Calculations on the elementary step CHCCHCCH* + O* → CHCCHCC* + OH* on Ir(100) with harmonic transition-state theory on RPBE//rev-vdW-DF2 yield a log10 of the forward reaction rate per site in s⁻¹ at unit coverages and 200 °C of 3.7, a log10 of the forward reaction rate per site in s⁻¹ at unit coverages and 300 °C of 5.3, a log10 of the forward reaction rate per site in s⁻¹ at unit coverages and 400 °C of 6.5 and a log₁₀(k_−1/s⁻¹), reverse step, per site with θ = 1 for each reacting adsorbate, T = 300 °C of 7.3.
With HSE06 on r2SCAN geometries, we obtain for an O atom (bonded to 3 Ga at 1.83 to 1.88 Å) in In-Ga-O in the amorphous phase (In:Ga at. ratio 1:5) (defect-free, quenched sample 3) (remark: such values missed their lab check; a learned potential made the glass) a C_Q (e²qQ/h) of ¹⁷O of 6.07 MHz.
Calculations on one H substituting for O in amorphous In-Sn-Zn oxide (In:Sn:Zn = 4:1:1) (Fermi level at the conduction band minimum, against ½O2 and ½H2) with HSE06 (relaxed in HSE06) (remark: a learned potential made the glass; not checked against measurements) yield a root-mean-square deviation of the formation energy from its site average, charge +1 of 0.42 eV.
With PBEsol on r2SCAN geometries, we obtain for vacancy-mediated Ir diffusion in zirconium diboride [P6/mmm] (on Zr's site, paired with a vacancy of Zr, rich limits set by the pure elements or spontaneous vacancies, ignoring other compounds) (remark: the same calculation in r2SCAN missed its lab check; may not be converged with the cell's size; diffusion in real samples may be far faster) a Zr-rich activation energy for diffusion via equilibrium vacancies of 9.97 eV and a B-rich activation energy for diffusion via equilibrium vacancies of 6.72 eV.
Calculations on the reactant complex of the gas-phase ligand exchange AlH(CH3)2 + Si(CH3)3(N(CH3)2) → AlH(N(CH3)2)(CH3) + Si(CH3)4 (singlet) with ωB97M-V//ωB97X-D3(BJ) (remark: not checked against measurements) yield a 298 K enthalpy referenced to the isolated reactants of -110.8 kJ/mol.
Calculations on an O atom (bonded to 2 Ga and 1 Zn; 2.65 Å from the defect) at an O vacancy (charge 0; the missing O was bonded to 2 Ga and 1 Zn; nearest metals Ga at 1.5 Å, Ga at 1.6 Å, Zn at 2.7 Å, Ga at 3.0 Å and Ga at 3.5 Å) in amorphous In-Ga-Zn-O (In:Ga:Zn = 1:4:1) with HSE06 on r2SCAN geometries (remark: such values missed their lab check; a learned potential made the glass) yield a C_Q (e²qQ/h) of ¹⁷O of 5.88 MHz.
With rev-vdW-DF2, we obtain for the band of the bend of GeH bonded to three Ge (2 modes per cell) at the reacting site after the step SiH4(g) → SiH3* + H* (at the two atoms of one dimer (bare Ge and bare Ge)) on otherwise Cl-covered Ge(001)-2×1 (2.6 nm² cell) (remark: not checked against measurements; the product may have lower forms) an IR band intensity per simulation cell (electric field along the surface normal) of 0.4 km/mol.
With HSE06 ΔSCF, we obtain for a Si atom (bonded to 1 O at 1.67 Å, 1 C at 1.86 Å, 1 Si at 2.32 Å and 1 Ge at 2.33 Å; bonded to the added C; 0.7 Å into the Si0.75Ge0.25 from the Si0.75Ge0.25/SiO2 interface at the channel's upper face) at a Si dangling bond (backed by one Ge, one O and one Si) with added CH3 (charge 0; 0.2 Å into the amorphous SiO2 from the Si0.75Ge0.25/SiO2 interface at the channel's upper face) in a stack of HfO2/SiO2 on Si0.75Ge0.25(001) strained to Si (remark: atoms' shifts narrowly missed their lab check; one small model of the interface; the alloy is an ordered stand-in; the frozen core made Si's shifts 12% too large in test molecules) a Si 2p CLS vs. the same atom with the defect absent of -0.06 eV.
With r²SCAN, we obtain for an In atom (bonded to 5 O; 3.74 Å from the defect) at interstitial H (charge -1; as H on metal; nearest metals Zn at 1.6 Å, In at 1.9 Å, Ga at 3.4 Å, Zn at 3.5 Å and Zn at 3.5 Å) in amorphous In-Ga-Zn-O (In:Ga:Zn = 2:1:2) (remark: not checked against measurements; a learned potential made the glass; usually not the lowest form at this charge; without the cell's charged background, about 0.2 eV higher per unit of positive charge; with the core hole its sign may differ) an initial-state In 1s binding energy relative to the average for indium in the defect-free film of 0.22 eV and an In 1s BE shift (initial state only, same atom, defective minus pristine) of -0.01 eV.
With HSE, we obtain for a H interstitial defect adjacent to substitutional Ge on the Y site in cubic yttrium(III) oxide [Ia-3] (charge -1, spin 1/2, on the Y site with 6 O at a mean 2.28 Å, about C1 symmetry, nucleus: O with 3 Y at 2.17 to 2.24 Å, 3.18 Å from the atom with the most spin) (remark: this charge is never the stable one) an isotropic part of the ¹⁷O hyperfine tensor of -9.76 MHz, a ¹⁷O anisotropic hfi parameter (A∥ − a)/2 of -2.71 MHz, a ¹⁷O quadrupole coupling constant of 0.77 MHz, a η_Q of 0.83, a spin-up minus spin-down electron count in the atom's Voronoi cell of 0.020 electrons and a PAW-sphere s spin population of the atom of 0.001 electrons.
With RPBE on r2SCAN geometries, we obtain for interstitially incorporated Na in amorphous Ir45Ta55 (relaxed from the largest voids, mean over sites) (remark: the same calculation in r2SCAN missed its lab check; a learned potential made the glass; single hops understate the barrier to diffusion) a migration barrier of the lowest-energy single hop, relative to its starting site of 1.43 eV.
With PBEsol on HSE06 geometries, we obtain for substitutional Cr on the Si site in 3C-silicon carbide [F-43m] (3C polytype, charge 0, spin 1, about Td symmetry, nucleus: Cr with 4 C at 1.95 Å, part of the defect and with the most spin) (remark: not checked against measurements) a C_Q(⁵³Cr) of 0.00 MHz.
Calculations on C2H5 adsorbed on Al/Cu-terminated η2-CuAl(001) (axes b < c < a) with RPBE//rev-vdW-DF2 (remark: the same calculation in rev-vdW-DF2 missed its lab check) yield an E_f (vs. CH4(g), H2(g)) of 1.21 eV.
Calculations on the oxidative reaction of H2O2 with the Si–H bond of the silicon model cluster Si(SiH3)3–H in aqueous medium (4 further explicit waters, etchant at 1 mol/L, multistep oxidation) with r2SCAN-D4/SMD//B3LYP-D4 (remark: this method missed its lab check; the change with temperature is unreliable) yield a log10 of the pseudo-first-order Eyring rate constant per bond in s⁻¹ at 80 °C and 1 mol/L etchant of -3.8.
Calculations on gaseous GaCl (name: gallium monochloride) with binary-encounter-Bethe (BEB) theory on G0W0 levels//ωB97X-D3(BJ) (remark: not checked against measurements) yield a total electron impact ionisation cross-section at 10 eV of 0.0196 Å², a total electron impact ionisation cross-section at 12 eV of 0.470 Å², a total electron impact ionisation cross-section at 15 eV of 1.65 Å², a total electron impact ionisation cross-section at 20 eV of 3.41 Å², a total electron impact ionisation cross-section at 30 eV of 5.40 Å² and a total electron impact ionisation cross-section at 50 eV of 6.79 Å².
Calculations on the Sb primary knock-on atom (PKA) in gallium antimonide [F-43m] (bonded to 4 Ga, 144-atom cell at 0 K, kicked along [0.17 -1 0.01], 48° from pointing at a bonded neighbour, on a line that passes 1.8 Å from the Ga atom 4.8 Å ahead, one trajectory after a recoil of 15.7 eV) with r2SCAN molecular dynamics yield a residual Ga vacancy count of 0.00, a residual Sb vacancy count of 0.00, a total number of atoms left in interstitial, off-lattice or antisite positions of 2, a N_repl (same-species replacements) of 0.00 and a distance between the initial and final positions of the primary knock-on atom (PKA) of 2.4 Å.
With PBEsol on rescaled r2SCAN geometries, we obtain for a B interstitial defect in tantalum disilicide [P6_222] (most stable site, B next to 4 Si and 4 Ta, B taken from α-rhombohedral B) (remark: not checked against measurements) a solution energy E_sol excluding zero-point energy of 1.58 eV.
With r2SCAN ΔSCF on r2SCAN+rVV10 geometries, we obtain for a C atom (bonded to 3 H and C; one of 12 alike) of intact adsorbed Hf(OtBu)4 on uncovered (111) face of copper (coverage 0.67 per nm²) (remark: not checked against measurements) an initial-state part of the C 1s shift (relative to C bonded to 3 H and C in gaseous Hf(OtBu)4, after adding the adsorbate-free surface's work function) of 1.13 eV.
With RPBE, we obtain for Fe_5 cluster adsorbed on Ta(110) (lowest form found, unreacted with the surface) (remark: the same calculation in r2SCAN+rVV10 missed its lab check) a cluster binding energy per atom vs. separated adatoms on the surface (positive = bound) of 0.13 eV, a detachment energy of one atom to an isolated adatom of 0.17 eV, an E_form per atom (vs. bulk metal) of 0.16 eV, a per-atom atomization energy of the supported cluster, to free atoms and the bare surface of 4.11 eV and a ΔE of fission into supported clusters of size 3 and 2 of 0.30 eV.
Calculations on the transition state of the gas-phase silylation Rh(MeCp)(chd) + SiH4 → Rh(SiH3)(chd) + MeCpH (singlet path; MeCpH: 1-methylcyclopentadiene, chd: 1,3-cyclohexadiene) with ωB97X-D3(BJ) yield a magnitude of the imaginary vibrational frequency of 871 cm-1, an additional inter-reactant Rh–H bond distance of 1.64 Å, a MBO of the extra Rh–H bond between the two reactants of 0.48 and a total Hirshfeld charge of the reactant 1 fragment of 0.14 e.
With r2SCAN on HSE06 geometries, we obtain for substitutional S on the N site adjacent to substitutional Ca on the Ga site in gallium(III) nitride (charge +1, spin 1/2, about Cs symmetry, nucleus: N with 4 Ga at 1.92 to 1.96 Å, 2.86 Å from the atom with the most spin, mean of 2 alike) a ¹⁴N NQCC of 0.24 MHz and a spin-up minus spin-down electron count in the atom's Voronoi cell of 0.066 electrons.
Calculations on an O atom (neighbours Zn at 1.89 Å (which has 3 O), Zn at 1.89 Å (4 O), Zn at 1.90 Å (4 O); 3.46 Å from the defect) at an O vacancy with one H 2.2 Å away (charge -1; as H on metal; the missing O was bonded to 4 Zn; the metals nearest to the vacant site are Zn at 1.6 Å, Zn at 1.6 Å, Zn at 1.9 Å, Zn at 2.3 Å and Zn at 3.4 Å) in In-Zn-O in the amorphous phase (In:Zn at. ratio 1:5) with HSE06 on r2SCAN geometries (remark: such values missed their lab check; a learned potential made the glass; it may ionize in a larger cell; metals trap two of the electrons, and in HSE06 such forms are almost never as stable as charge +1) yield a C_Q (e²qQ/h) of ¹⁷O of 4.46 MHz and an asymmetry parameter η of the electric field gradient tensor of 0.33.
With RPBE on r2SCAN geometries, we obtain for Pt dissolved in tungsten carbide [P-6m2] (rich limits set by the pure elements or spontaneous vacancies, ignoring other compounds) (remark: not checked against measurements) an activation energy for interstitial diffusion at equilibrium under W-rich conditions, referenced to the most stable site of 9.96 eV and an activation energy for interstitial diffusion at equilibrium under C-rich conditions, referenced to the most stable site of 10.36 eV.
Calculations on an N atom (bonded to 2 C and Hf; one of 2 alike) of intact adsorbed Hf(NMe2)4 on bare, unpassivated (110) GaAs (coverage 0.74 per nm²) with r2SCAN+rVV10 yield a d_min(N–C) of 1.45 Å, a longest N-C bond distance of 1.46 Å, a N-Hf bond distance of 2.05 Å and a vertical position with respect to the top non-H surface atom prior to adsorption of 4.1 Å.
With RPBE//rev-vdW-DF2, we obtain for an adlayer of atomic F on Al/Cu-terminated θ-CuAl2(101) (1.41 nm² cell) (remark: not checked against measurements; lies above a mixture of thinner and denser layers in rev-vdW-DF2) a ΔE_f per adsorbate at 4.3 nm^-2 vs. F2(g), mean of -3.96 eV.
Calculations on Ca on Al's site in Ga3AlP4 [P-43m] (an ordered alloy, with the pure elements as reservoirs) with HSE (remark: not checked against measurements) yield an E_form (E_F at midgap) of 1.36 eV, a thermodynamically stable charge state at E_F = E_VBM + E_g/2 of -1 e and a ΔE_f(q = -1) with the Fermi energy at the VBM of 2.51 eV.
With HSE06 on r2SCAN geometries, we obtain for a Zn atom (bonded to 5 O at 1.96 to 2.30 Å) in Ga-Zn-O in the amorphous phase (Ga:Zn at. ratio 1:2) (defect-free, quenched sample 3) (remark: such values missed their lab check; a learned potential made the glass) a C_Q (e²qQ/h) of ⁶⁷Zn of 20.1 MHz.
With r2SCAN+rVV10, we obtain for a single Zr adatom at an A step (with a square microfacet) of Ag(111) (remark: this method missed its lab check on barriers; the adatom is metastable, as it's lower once it enters or rearranges the surface; functionals disagree on its spin) an upper-terrace diffusion barrier (hopping) of 0.029 eV, a diffusion barrier for hopping along the lower step edge of 0.257 eV, an activation energy for hopping down over the step edge, starting at the upper edge of 0.746 eV, an ES barrier for descent by hopping, E_saddle(step) − E_saddle(terrace) of 0.849 eV, an activation energy for step descent via the exchange mechanism, starting at the upper edge of 0.072 eV and a saddle-point energy for step descent by exchange relative to the terrace-diffusion saddle point of 0.175 eV.
With r²SCAN, we obtain for substitutional Ir on the In site in InAl3As4 [P-43m] (an ordered alloy) (remark: the spin is unsure) a number of singly occupied orbitals in the +2 charge state of 0.0, a number of singly occupied orbitals in the +1 charge state of 1 and a m_loc(Ir), q = +1, PAW-sphere projection of 0.41 μB.
Calculations on substitutional vanadium on the Al site in aluminum nitride (net spin 1 μB at charge +1 and 2 μB at charge 0) with HISS (remark: such values missed their lab check) yield an emission bandwidth at 0 K for electron capture by a center of charge +1 of 0.69 eV and an emission FWHM at 0 K for hole capture in charge state 0 of 0.66 eV.
With r²SCAN, we obtain for In on Ga's site next to interstitial O in beta-Ga2O3 [C2/m] (charge -2, on the O site with 3 Ga at 1.84 to 1.94 Å and the Ga site with 6 O at 1.94 to 2.07 Å, atom: In with 7 O at 2.12 to 2.28 Å, part of the defect) a net Bader charge on In in the ground state of 1.98 e.
With r2SCAN+rVV10, we obtain for Pca2₁ HfO2 with Ba on 6.25% and Ta on 12.5% of the cation sites (stress-free, one quasi-random Hf26Ta4Ba2O64 cell, uniform polarization reversal through the tetragonal structure) (remark: the tetragonal structure is no minimum here, so the path may pass by others) an average anion displacement during polarization switching, measured against the cations of 0.590 Å and a path-averaged dynamical charge of the anion of -1.91 e.